First-principles data

Formula & Space group & Case & Theory & Remark & Result \\
\hline
VPd₃Ni₂SiGe₂ & Pm, no. 6 & (001)-plane biaxial strain: +2.4%, cell clamped out of plane & PBEsol & - & density of states N(E) averaged over approximately EF ± 0.2 eV 0.682 states/eV per atom; spin polarisation in the vicinity of the Fermi level -13.32 %; largest atomic spin magnetic moment 1.180 μB; ΔE vs. the undeformed cell 16.55 meV/atom; average of the two in-plane principal stresses (tension taken as positive) 7.805 GPa \\
niobium disulphide & - & ultrathin sheet, both in-plane lattice constants changed by -1.5% & PBEsol & - & density of states N(E) averaged over approximately EF ± 0.2 eV 0.583 states/eV per atom; ΔE vs. the undeformed cell 6.016 meV/atom; mean normal membrane stress (tension positive) -1.899 N/m \\
TiSTe & P-3m1 & - & PBE+D3(BJ) & - & density of states N(E) averaged over approximately EF ± 0.2 eV 0.574 states/eV per atom \\
VPF & Cmmm & - & r2SCAN+D3(BJ) & not the ground state & density of states N(E) averaged over approximately EF ± 0.2 eV 0.590 states/eV per atom; spin polarisation in the vicinity of the Fermi level 38.69 %; largest atomic spin magnetic moment 1.741 μB \\
NbCrGe & P-62m & +1.5% uniaxial strain along [0001] & TPSS & - & density of states N(E) averaged over approximately EF ± 0.2 eV 0.586 states/eV per atom \\
TaReS₄ & P6̄m2, no. 187 & - & rev-vdW-DF2 & - & density of states N(E) averaged over approximately EF ± 0.2 eV 0.730 states/eV per atom \\
LuPtBi & F4̄3m, no. 216 & with the lattice vectors of LaPtBi & PBE & - & density of states N(E) averaged over approximately EF ± 0.2 eV 0.147 states/eV per atom \\
FeCo₂PtNi₄ & P4̄m2, no. 115 & - & PBEsol & - & density of states N(E) averaged over approximately EF ± 0.2 eV 1.061 states/eV per atom; spin polarisation in the vicinity of the Fermi level -61.80 %; largest atomic spin magnetic moment 2.669 μB \\
Zr2InS3 & P-3m1 & - & LDA & - & density of states N(E) averaged over approximately EF ± 0.2 eV 0.479 states/eV per atom \\
TaNbCN & P3m1, no. 156 & +1.2% (0001) biaxial strain & PBE & - & density of states N(E) averaged over approximately EF ± 0.2 eV 0.424 states/eV per atom; average band velocity magnitude at EF 4.590 10⁵ m/s \\
MnFeNi & Imm2 & - & TPSS & doubtful: the average over energy may be far from the value at the Fermi level itself, and can even change the other way & density of states N(E) averaged over approximately EF ± 0.2 eV 1.456 states/eV per atom \\
Pt2GaBi & Pmmn & -3% biaxial strain in the (001) plane & SCAN & - & density of states N(E) averaged over approximately EF ± 0.2 eV 0.370 states/eV per atom \\
VNbCO & R3m, no. 160 & - & LDA & - & density of states N(E) averaged over approximately EF ± 0.2 eV 0.419 states/eV per atom; average band velocity magnitude at EF 4.718 10⁵ m/s \\
MnNi₂CoB₂ & Cm, no. 8 & - & PBEsol & - & density of states N(E) averaged over approximately EF ± 0.2 eV 0.889 states/eV per atom; spin polarisation in the vicinity of the Fermi level -28.88 %; largest atomic spin magnetic moment 2.192 μB \\
NbCoB & P-62m & - & LDA & - & density of states N(E) averaged over approximately EF ± 0.2 eV 0.915 states/eV per atom \\
Cu₂NF & P4̄m2, no. 115 & - & SCAN & - & density of states N(E) averaged over approximately EF ± 0.2 eV 0.328 states/eV per atom; average band velocity magnitude at EF 3.520 10⁵ m/s \\